BiAlO₃ (Pmc2₁, orthorhombic), (011)-oriented surface / r2SCAN meta-GGA / specific surface energy 1.08 J m-2